Computed values

tetragonal CaIrAl4Si2 (#123) by DFT-r2SCAN → calculated band gap 0.0 eV
Sr2Zn2OSe2F2 (I4/mmm) by DFT-PBEsol → calculated band gap 2.1 eV
monoclinic VH4O2Cl2 (#12) by DFT-HSE06 (remark: not the ground state) → calculated band gap 3.8 eV
orthorhombic Ti2N2O (#36) by DD-PBE0 → calculated band gap 3.4 eV
tetragonal NaCd2GaO4 (#121) by r2SCANh+SOC → calculated band gap 2.2 eV
zinc-blende CdTe (F-43m), +2.25% shear strain between [001] and [110] by r2SCANh → calculated band gap 1.6 eV [expt.: unstrained CdTe (zinc blende, F-43m): band gap = 1.5 eV]
Sc2Hf2O7 (C2/m) by DFT-r2SCAN → calculated band gap 5.0 eV
ScSb (P63/mmc), at 2 GPa by HSEsol → calculated band gap 0.0 eV
rhombohedral K3RbBeAs2 (#160) by DFT-HSE06 → calculated band gap 1.5 eV
RbMgSb (P4/nmm), at 0.5 GPa by DD-PBE0 → calculated band gap 1.8 eV
tetragonal RuCo2NiSi8 (#123), (001) in-plane biaxial strain of +2% by DFT-HSE06 → calculated band gap 0.0 eV
tetragonal RuIn3 (#136) by HISS → calculated band gap 0.6 eV
monoclinic W6AlGa2C3 (#8) by DFT-HSE06 → calculated band gap 0.0 eV
tetragonal BaCaMg (#107) by r2SCAN+D3(BJ)-ATM → calculated band gap 0.0 eV
trigonal PtSnTe3S (#156), +1% uniaxial deformation along [11-20], cell otherwise fixed by r2SCAN+rVV10 → calculated band gap 0.0 eV
monoclinic MgAgGaTe3 (#8) by DFT-PBEsol → calculated band gap 0.2 eV